| formula | system | functional | remark | result |
|---|---|---|---|---|
| reaction Ni(tmeda)Cl2* → NiCl2* + tmeda* on Ni/Si-terminated NiSi(111) precovered with 2.6 Si per nm² | 1.54 nm² cell, tmeda: tetramethylethylenediamine | rev-vdW-DF2 | this method missed its lab check on clean surfaces' barriers; the saddle has no imaginary mode on a rigid slab; the surface itself rearranges; DFT didn't follow the whole path; further bonds break past the saddle | Ea,app (from the gas-phase reactant) -1.26 eV |
| reaction SiH3CH3* → CH3* + SiH3* on Si-terminated MnP-type RhSi(011) (axes b < a < c) precovered with 4.4 CH2CHCH2 per nm² | slab area 1.58 × 10⁻¹⁴ cm² per cell | RPBE//rev-vdW-DF2 | the barrier may be too high, as the path starts above the reactants' lowest state; the layer rearranges into a higher form than its reference, and a lower one may exist | Ea,app (from the gas-phase reactant) 6.07 eV |
| reaction IrCp(CO)2* → IrCp(CO)* + CO* on Ir(211) precovered with 5.5 H per nm² | slab area 1.82 × 10⁻¹⁴ cm² per cell | rev-vdW-DF2 | this method missed its lab check on clean surfaces' barriers | Ea,app (from the gas-phase reactant) -3.56 eV; coverage-induced shift of the transition-state energy from its clean-surface value, both relative to the gas phase 1.27 eV |
| the reaction RhCl(CO)2* → RhCl(CO)* + CO* on Rh(111) precovered with 11.9 Al per nm² | 1.01 nm² cell | RPBE//rev-vdW-DF2 | the search may have missed a lower arrangement of the layer | Ea,app (from the gas-phase reactant) -2.30 eV; coverage-induced shift of the transition-state energy from its clean-surface value, both relative to the gas phase -0.64 eV |